Simulation summary

We ran MACE-MPA-0 (machine-learned potential) on Bi4Sr4Rb3K (I4mm, no. 107) and found that its Voigt–Reuss–Hill shear modulus is 6.09 GPa, its modulus of elasticity (Hill average) is 15.69 GPa, its highest phonon frequency at q = 0 for the cell used in the calculation is 126.8 1/cm, its mixing energy relative to RbSrBi and KSrBi in the P4/nmm structure is 1.511 meV atom⁻¹, its Hill-averaged Poisson ratio is 0.288 and its longitudinal acoustic velocity (polycrystalline average) is 2.152 km s⁻¹.